* Y₅Mg₄Pd (#123): r2SCAN average Bader charge of Y 1.12 e, average Bader charge of Mg -0.86 e, average Bader charge of Pd -2.20 e
* CaAs2I8 (P-1): r2SCAN+rVV10 average Bader charge of Ca 1.50 e, average Bader charge of As 0.60 e, average Bader charge of I -0.34 e
* CaBi₂SnO₆ (#146): r2SCAN average Bader charge of Ca 1.59 e, average Bader charge of Bi 1.90 e, average Bader charge of Sn 2.52 e, average Bader charge of O -1.32 e
* Y4AsPTe2 (P2/m): r2SCAN+rVV10 average Bader charge of Y 1.74 e, average Bader charge of As -2.00 e, average Bader charge of P -2.11 e, average Bader charge of Te -1.43 e